DFT results

compound, symmetry, system, method, remark, result
Ba6Pt2PdAu, R3, -, rev-vdW-DF2, -, density of states N(E) averaged over approximately EF ± 0.4 eV 0.587 states/eV per atom
rhombohedral Mg2RuGa3, "R-3m, #166", -, optB88-vdW, -, density of states N(E) averaged over approximately EF ± 0.4 eV 0.409 states/eV per atom
rhombohedral Y3Fe8Ni, "R-3m, #166", "V_Y^{0} (16-fold site), cell size N_atoms = 36", HISS, "doubtful: the cells may be in different spin or electronic states, so their differences needn't come from the stated change", density of states N(E) averaged over approximately EF ± 0.4 eV 0.340 states/eV per atom; spin polarization near EF -21.49 %; total magnetization of the cell 60.6 μ_B
orthorhombic La2Pd4Ga3Si, "C222, #21", -, HSE06, -, density of states N(E) averaged over approximately EF ± 0.4 eV 0.452 states/eV per atom